La6Ru2Pd (C2/m) was studied in r²SCAN, where its ρλ product along the least favorable axis equals 25.1 ×10⁻¹⁶ Ω m².

KLiPtCl6 (P312) was studied in r²SCAN+rVV10, where its energy separation ΔE to the next valence band equals 0.03 eV.

Within r²SCAN, Ca4Au (Fdd2) is found to have an interband ε_2 at 3 eV of 1.6 and an interband ε_2 at 5 eV of 2.3.

Within r²SCAN, Sc7Pt2Se2 (Imm2) is found to have an avg. Bader vol. (Sc) of 13.3 Å³, an avg. Bader vol. (Pt) of 37.3 Å³ and an avg. Bader vol. (Se) of 29.8 Å³.

Sr3InN (Pm-3m) was studied in r²SCAN+rVV10, where its wavelength of the reflectance dip equals 500 nm and its reflectance at the dip equals 22 %.

TeO3 (Pnna) was studied in r²SCAN, where its effective hole mass along the crystallographic c axis equals 1.5 m_e, its b-axis hole effective mass equals 4.7 m_e and its effective hole mass parallel to a equals 7.9 m_e.

MgRuAl4 (Pmma) was studied in r²SCAN, where its reflectivity at 450 nm equals 57 %, its reflectivity at 550 nm equals 59 %, its reflectivity at 633 nm equals 57 % and its reflectivity at 650 nm equals 56 %.

Sc8CoAl3 (P63mc) was studied in r²SCAN, where its elastic constant C11 equals 140 GPa, its elastic constant C12 equals 46.4 GPa, its elastic constant C13 equals 39.8 GPa, its elastic constant C33 equals 115 GPa and its elastic constant C44 equals 53.5 GPa.

TmFe2Si2 (I4/mmm) was studied in r²SCAN, where its formation energy from the elements equals -0.6 eV per atom.

Hg3GeO4 (P1) was studied in r²SCAN+rVV10, where its energy separation ΔE to the next valence band equals 0.43 eV.

CsSbCl4F2 (P42/m) was studied in r²SCAN+rVV10, where its E_above_hull equals 56 meV atom⁻¹, its E_coh equals 3.15 eV per atom, its D_calc equals 2.78 g/cm3 and its formation energy with SOC equals -1.816 eV per atom.

RuGa2 (Fddd) was studied in r²SCAN, where its electron mass parallel to the c-axis equals 1.4 m_e, its electron effective mass m_e* along the b direction equals 2.0 m_e and its electron effective mass along the a axis equals 3.1 m_e.

Within r²SCAN, Nb2MoSb (Ama2) is found to have an abs(C_Q) for Sb of 34.7 MHz and a highest ν_NQR(Sb) of 10.2 MHz.

Within r²SCAN + SOC, Cu2SiSe3 (Cc) is found to have a SO split-off energy of 0.11 eV, a hole-band spin splitting of 4 meV, a valence-band spin-splitting constant of 0.21 eV Å, a conduction-electron spin splitting of 1 meV and a spin-splitting parameter α of the conduction band of 0.15 eV Å.

Within r²SCAN, Ag7Nb(SO4)6 (R-3) is found to have a Pugh's ductility index (B/G) of 3.43, a longitudinal sound velocity of 3.79 km/s, a shear wave velocity of 1.74 km/s, an average sound speed v_avg of 1.96 km/s, a T_Debye of 244 K and a κ_L,min of 0.71 W/m-K.

Within r²SCAN, LaMg3Zn2 (C2/m) is found to have a formation energy from the elements of -0.2 eV per atom.

Sr3Np2PuN6 (C2/m) was studied in r²SCAN, where its calculated band gap with SOC equals 0.00 eV.

C26H26F2O2Ti (C2) was studied in r²SCAN+rVV10 shifted to the HSE06 gap, where its RI (long-wavelength limit) equals 1.77, its optical dielectric constant equals 3.12, its real part of the complex refractive index at 589 nm equals 1.81, its static electronic birefringence equals 0.134, its refractive-index anisotropy at 589 nm equals 0.152 and its ν_d equals 26.

Within r²SCAN, YCu6In6 (Immm) is found to have an In 5p orbital occupancy per atom of 2.4 and a barycentre of the filled part of the In 5p band referenced to the Fermi energy of -3.58 eV.

Within r²SCAN+U, KCu4MgV3O13 (P21/m) is found to have an avg. Bader charge (K) of 0.88 e, an avg. Bader charge (Cu) of 1.26 e, an avg. Bader charge (Mg) of 1.77 e, an avg. Bader charge (V) of 2.28 e and an avg. Bader charge (O) of -1.12 e.

LaZnIn3 (I4mm) was studied in r²SCAN, where its abs(C_Q) for Zn equals 0.938 MHz and its highest ν_NQR(Zn) equals 0.282 MHz.

MnSi(BO3)2 (R-3) was studied in r²SCAN+U shifted to the HSE06 gap, where its real part of the refractive index at 589 nm with the electric field perpendicular to c equals 1.78 and its refractive index at 589 nm for light polarized along c equals 1.72.

Within r²SCAN, MgTiPt14 (P4/mmm) is found to have a ρλ product along the least favorable axis of 10.2 ×10⁻¹⁶ Ω m².

Within r²SCAN+rVV10, GaGeI3 (Cmcm) is found to have an electric field gradient (EFG) V_zz at gallium nuclei of 1.95 ×10²¹ V/m², an asymmetry parameter of the electric field gradient at Ga of 0.11, an abs(C_Q) for Ga of 8.07 MHz, a highest ν_NQR(Ga) of 4.04 MHz, an electric field gradient (EFG) V_zz at germanium nuclei of 1.36 ×10²¹ V/m² and an asymmetry parameter of the electric field gradient at Ge of 0.01.

Within r²SCAN, Hf2ZrNi2Pd2Sb4 (Pm) is found to have an avg. Bader vol. (Hf) of 15.0 Å³, an avg. Bader vol. (Zr) of 15.0 Å³, an avg. Bader vol. (Ni) of 14.0 Å³, an avg. Bader vol. (Pd) of 20.4 Å³ and an avg. Bader vol. (Sb) of 26.1 Å³.

Within r²SCAN, CuIn3Ga3Ge2 (P-62m) is found to have a Ga 4s orbital occupancy per atom of 1.3, a barycentre of the filled part of the Ga 4s band referenced to the Fermi energy of -5.53 eV, a Ga 4p orbital occupancy per atom of 1.9, a barycentre of the filled part of the Ga 4p band referenced to the Fermi energy of -4.29 eV, a Ge 4s orbital occupancy per atom of 1.5 and a barycentre of the filled part of the Ge 4s band referenced to the Fermi energy of -7.96 eV.

Within r²SCAN+rVV10, C6H18I6N2Pb (P21/c) is found to have a calculated VBM–CBM gap of 2.5 eV.

BaAl4O7 (C2/c) was studied in r²SCAN shifted to the HSE06 gap, where its RI (long-wavelength limit) equals 1.62, its optical dielectric constant equals 2.62, its real part of the complex refractive index at 589 nm equals 1.63, its static electronic birefringence equals 0.021, its refractive-index anisotropy at 589 nm equals 0.022 and its ν_d equals 63.

Within r²SCAN, YCu2Ge2 (P4/nmm) is found to have a Ge 4p orbital occupancy per atom of 3.2 and a barycentre of the filled part of the Ge 4p band referenced to the Fermi energy of -3.49 eV.

Within r²SCAN, ZrTiCo (Imma) is found to have a shortest Ti–Co distance of 2.53 Å and a shortest Zr–Co distance of 2.74 Å.

LaPt3Si2 (C2/m) was studied in r²SCAN, where its bulk elastic modulus equals 150 GPa.

Within r²SCAN, Fe2Ni3Pt2 (C2/m) is found to have a magnetic moment per atom of 1.3 Bohr magnetons per atom.